Computed values

[MACE-MPA-0 (machine-learned potential)] AgVS2 (P63/mmc): lowest zone-center optical phonon frequency (negative if imaginary) = 39.93 1/cm
[GGA-PBEsol] CdAuSc (P4/mmm, No. 123): lowest zone-center optical phonon frequency (negative if imaginary) = 61.09 1/cm
[SevenNet-l3i5 (machine-learned potential)] K2TeF2Cl4 (I4/mmm): lowest zone-center optical phonon frequency (negative if imaginary) = -52.50 1/cm
[PET-OMat-S (machine-learned potential)] ZrOsCoGa (F-43m): lowest zone-center optical phonon frequency (negative if imaginary) = 166.5 1/cm
[EAM (force field)] CoPt12Ni3 (P4/mmm): lowest zone-center optical phonon frequency (negative if imaginary) = 47.11 1/cm
[MACE-MPA-0 (machine-learned potential)] Be2Pb3S5 (I4/mmm, No. 139) (remark: doubtful: it relaxed to a cell whose proportions differ from the given one's by over 8%): lowest zone-center optical phonon frequency (negative if imaginary) = -357.7 1/cm
[MACE-MPA-0 (machine-learned potential)] Ni2Co2PtFe2 (C2/m, No. 12): lowest zone-center optical phonon frequency (negative if imaginary) = 107.4 1/cm
[PET-OMat-S (machine-learned potential)] Sc2Hf2Pd9Pt3 (Cm): lowest zone-center optical phonon frequency (negative if imaginary) = 82.05 1/cm
[PET-OMat-S (machine-learned potential)] KInS2 (Pna21): lowest zone-center optical phonon frequency (negative if imaginary) = 42.68 1/cm
[MACE-MPA-0+D3(BJ) (machine-learned potential)] Sn2As2Se5 (P-3m1, No. 164): lowest zone-center optical phonon frequency (negative if imaginary) = 35.39 1/cm
[MACE-MPA-0 (machine-learned potential)] Ba2Zn3 (R-3m): lowest zone-center optical phonon frequency (negative if imaginary) = 54.13 1/cm
[GGA-PBEsol] Ag2BaGe3 (P6/mmm, No. 191): lowest zone-center optical phonon frequency (negative if imaginary) = -34.69 1/cm